Calculated properties

With r2SCAN meta-GGA, we obtain for V6PS [Pm-3] a crystal density of 6.36 g/cc, a signed distance to the hull of all other phases (positive above) of 109 meV/atom, an E_coh per atom of 4.88 eV per atom and a density of states at the Fermi level of 0.43 per eV per atom.
With r²SCAN+rVV10, we obtain for Mn2VTe5 [Pbca, orthorhombic] a crystal density of 6.08 g/cc, a signed distance to the hull of all other phases (positive above) of 39 meV/atom and an E_coh per atom of 3.51 eV per atom.
Calculations on NbCrP3 [Cm, monoclinic] with r²SCAN+rVV10 yield a crystal density of 5.30 g/cc, a signed distance to the hull of all other phases (positive above) of 158 meV/atom, an E_coh per atom of 4.79 eV per atom and a density of states at the Fermi level of 0.26 per eV per atom.
Calculations on cryolite-type sodium hexafluoronickelate(III) with r2SCAN meta-GGA yield a crystal density of 3.39 g/cc, a signed distance to the hull of all other phases (positive above) of -5 meV/atom and an E_coh per atom of 3.95 eV per atom.
Calculations on copper(II) molybdate-III with r²SCAN+U yield a crystal density of 5.54 g/cc and a signed distance to the hull of all other phases (positive above) of -12 meV/atom.
With r²SCAN+U, we obtain for CrOsO4 [I41md, tetragonal] a crystal density of 8.14 g/cc and a density of states at the Fermi level of 0.22 per eV per atom.
With r²SCAN+rVV10, we obtain for TaPtTe3 [C2/m, monoclinic] a crystal density of 9.25 g/cc, a signed distance to the hull of all other phases (positive above) of 45 meV/atom, an E_coh per atom of 4.82 eV per atom and a density of states at the Fermi level of 0.17 per eV per atom.
With r2SCAN meta-GGA, we obtain for CaMoFe [Pmmn] a crystal density of 4.52 g/cc, a signed distance to the hull of all other phases (positive above) of 97 meV/atom, an E_coh per atom of 4.03 eV per atom and a density of states at the Fermi level of 0.60 per eV per atom.